{"formula": "Ca₂Ag", "sg": "P6̄2m", "case": "(101̄0) surface plane, slab thickness = 7.1 Å", "xc": "r²SCAN", "workfunction [eV]": 2.74}
{"formula": "CoPt₃", "sg": "Pmmm", "case": "(110) surface plane, slab thickness = 6.6 Å", "xc": "r²SCAN", "workfunction [eV]": 5.41}
{"formula": "La₂Pd₃Zn₆", "sg": "P6̄2m", "case": "(101̄0) surface plane, slab thickness = 19.8 Å", "xc": "HSE06", "workfunction [eV]": 3.48}
{"formula": "MoPt3Ni3", "sg": "P63/m", "case": "(0001) surface, 8.6 Å film", "xc": "r²SCAN", "workfunction [eV]": 5.34}
{"formula": "Y₂FeNiGe₄", "sg": "Amm2", "case": "(010) surface plane, slab thickness = 10.2 Å", "xc": "HSE06", "remark": "doubtful: the cells may differ in a second way, such as a distortion that only some of them made, so their differences needn't come from the stated change", "workfunction [eV]": 4.14}
{"formula": "WMnFeAl", "sg": "F4̄3m", "case": "(110) surface plane, slab thickness = 4.1 Å", "xc": "r²SCAN", "remark": "doubtful", "workfunction [eV]": 4.89}
{"formula": "L10 AuCu", "case": "(101) surface plane, slab thickness = 19.9 Å", "xc": "HLE17", "workfunction [eV]": 5.25}
{"formula": "PdCu4Zn5", "sg": "P4/mmm", "case": "(110) surface, 8.3 Å film", "xc": "HSE06", "remark": "doubtful: the cells may differ in a second way, such as a distortion that only some of them made, so their differences needn't come from the stated change", "workfunction [eV]": 4.61}